Calculated properties

When tetragonal BaMgSbF in P4/nmm, No. 129 is calculated with r²SCAN, the shear elastic modulus is 25 GPa and the modulus of elasticity is 64 GPa.
We ran r²SCAN on monoclinic HgAuTeF in P21/m, No. 11 and found that its computed band gap E_g is 1.82 eV.
When sulvanite-type Cu3VTe4 (temperature: 300) is calculated with GGA-PBEsol, the maximum directional κ_lat at T = 300 K from the phonon BTE with PBEsol force constants is 6.09 W/(m K), the average lattice thermal conductivity of the isotopically pure crystal at 300 K (BTE, PBEsol) is 6.21 W/(m K), the four-phonon scattering fraction for heat-carrying phonons at 300 K (BTE, PBEsol) is 13.2 %, the thermal-conductivity-weighted median phonon mean free path Λ_50 at 300 K (Boltzmann transport, PBEsol) is 95.2 nm, the phonon thermal conductivity in the a direction at 300 K from the BTE with PBEsol force constants is 6.09 W/(m K) and the PBEsol phonon thermal conductivity in the b direction at 300 K from Boltzmann transport theory is 6.09 W/(m K).
When the (401) monoclinic Sr3Zn4Al2 surface in C2/m, No. 12 is calculated with r²SCAN, the surface formation energy is 0.76 J m-2.